Simulation summary

the reaction CH3CH(CH3)OH* → CH3CH(CH3)O* + H* on Rh(111) precovered with 2.5 Me-amd per nm², 1.57 nm² cell, Me-amd: N,N'-dimethylacetamidinate by rev-vdW-DF2 (remark: this method missed its lab check on clean surfaces' barriers; any barrier to entering the layer is left out) => Ea,app (from the gas-phase reactant) -0.13 eV
CO₂ dissociation to CO + O on Ru(101̄5) with 8.9 preadsorbed CO per nm², in-plane cell area 1.35 nm² by r2SCAN+rVV10//rev-vdW-DF2 (remark: the same calculation in rev-vdW-DF2 missed its lab check on clean surfaces' barriers; the layer rearranges into a higher form than its reference, and a lower one may exist; the search may have missed a lower arrangement of the layer; any barrier to entering the layer is left out) => Ea,app (from the gas-phase reactant) 0.06 eV
CH₃OH(ads) → CH₃O(ads) + H(ads) on Mo(110) at a N(CH₃)₂ precoverage of 4.5 nm⁻², in-plane cell area 1.12 nm² by r2SCAN+rVV10//rev-vdW-DF2 (remark: the same calculation in rev-vdW-DF2 missed its lab check on clean surfaces' barriers; the layer rearranges into a higher form than its reference, and a lower one may exist; any barrier to entering the layer is left out) => Ea,app (from the gas-phase reactant) -0.16 eV
the reaction Ir(EtCp)(chd)* → Ir(cyclo[CH2CHCHCHCHCH])(EtCp)* + H* on Ir(211) precovered with 7.7 O per nm², 1.82 nm² cell, chd: 1,3-cyclohexadiene by rev-vdW-DF2 (remark: this method missed its lab check on clean surfaces' barriers; a lower path may have been missed) => Ea,app (from the gas-phase reactant) -1.99 eV